Within DFT-PBEsol, polar o-Hf0.5Zr0.5O2 with 6.25% of the cations replaced by Ba and 3.12% of the O sites left vacant as compensation ((001) film, 0% biaxial strain, one Hf15Zr15Ba2O62 SQS, lowest-barrier unconstrained switching path found, 32 f.u.) (remark: not checked against measurements) is found to have a switching barrier of 25.9 meV per formula unit. gaseous FeO(OH) (name: hydroxooxoiron) was studied in binary-encounter-Bethe (BEB) theory on G0W0 levels//ωB97X-D3(BJ) (remark: not checked against measurements; a ground state's spin is unsure), where its electron-impact ionization rate coefficient (Maxwellian electrons, kT = 2 eV) equals 1.4e-16 m³/s, its electron-impact ionization rate coefficient (Maxwellian electrons, kT = 3 eV) equals 1.2e-15 m³/s, its electron-impact ionization rate coefficient (Maxwellian electrons, kT = 5 eV) equals 8.5e-15 m³/s and its electron-impact ionization rate coefficient (Maxwellian electrons, kT = 10 eV) equals 4.6e-14 m³/s. Within DFT-r2SCAN, an O atom (bonded to 4 In; 3.14 Å from the defect) at an O vacancy with one H 2.3 Å away (charge -1; as H on metal; the missing O was bonded to 1 In and 2 Zn; the metals nearest to the vacant site are Zn at 1.5 Å, Zn at 1.6 Å, In at 1.8 Å, In at 3.0 Å and In at 3.7 Å) in amorphous indium zinc oxide with an atomic In:Zn ratio of 5:1 (remark: such values missed their lab check; a learned potential made the glass; it may ionize in a larger cell; metals trap two of the electrons, and in HSE06 such forms are almost never as stable as charge +1) is found to have a quadrupole coupling C_Q of ¹⁷O of 2.01 MHz and a field-gradient asymmetry η of 0.66. Within LAK ΔSCF on r2SCAN geometries, a Ga atom (with a share of the trapped electrons; neighbours O at 1.91, 1.91 and 1.94 Å; nearest metal Ga at 2.49 Å; 1.78 Å from the defect) at an O vacancy holding one H (charge -1; as H on metal; the missing O was bonded to 2 Ga and 1 Zn; nearest metals Ga at 1.2 Å, Ga at 1.8 Å, Zn at 2.1 Å, Ga at 3.4 Å and Ga at 3.7 Å) in amorphous gallium zinc oxide with an atomic Ga:Zn ratio of 1:1 (remark: not checked against measurements; a learned potential made the glass; metals trap two of the electrons; without the cell's charged background, about 0.2 eV higher per unit of positive charge) is found to have a core-level Ga 2p binding-energy shift (relative to its element's mean in the defect-free film) of -0.27 eV. the reaction SiH3CH3* → CH3* + SiH3* on Si-terminated PtSi(011) (axes b < a < c) precovered with 3.8 CH2CHCH2 per nm² (slab cell with a surface area of 1.58 nm²) was studied in harmonic transition-state theory on optB88-vdW//rev-vdW-DF2 (remark: the same calculation in rev-vdW-DF2 missed its lab check on clean surfaces' barriers; the barrier may be too high, as the path starts above the reactants' lowest state), where its log10 of the forward rate constant in s⁻¹ (200 °C) equals -12.2, its log10 of the forward rate constant in s⁻¹ (300 °C) equals -8.2, its log10 of the forward rate constant in s⁻¹ (400 °C) equals -5.3, its log10 of the backward rate constant in s⁻¹ (300 °C, per site at unit coverages) equals -13.3 and its log10 of the reaction probability per collision from the gas (300 °C, if the layer doesn't block it) equals -19.3. Within DFT (LDA), a (001) superlattice composed of the perovskites SrTiO3 and SrZrO3 (1:3 layering, zero stress, Pc, pc axes labelled a ≤ b) (remark: not checked against measurements; the cell is polar, so this may be a frozen ferroelectric's response; omits the quantum motion that keeps real SrTiO3 non-polar) is found to have an ionic polarization from formal charges of 6.9 μC/cm². Within rev-vdW-DF2, Ru(hfac)2(CO)2 adsorbed on Ru(0001) precovered with 3.8 CO per nm² (1.59 nm² cell, hfac: hexafluoroacetylacetonate) is found to have a net Bader charge on the adsorbate of -1.60 e, a work function change on adsorption of -0.20 eV and a highest harmonic wavenumber of the adsorbate of 3160 cm-1. the gas-phase ligand exchange Ir(acac)(cod) + Al(CH3)2Cl → Ir(cod)Cl + Al(acac)(CH3)2 (acac: acetylacetonate, cod: 1,5-cyclooctadiene) was studied in ωB97X-D3(BJ), where its Ir-Cl distance (new bond in the first product) equals 2.29 Å, its Ir-Cl Mayer bond order (new bond in the first product) equals 0.84, its Hirshfeld charge on the Ir in the first product equals 0.24 e, its Al-O distance (new bond in the second product) equals 1.85 Å, its Al-O Mayer bond order (new bond in the second product) equals 1.34 and its Hirshfeld charge on the Al in the second product equals 0.50 e.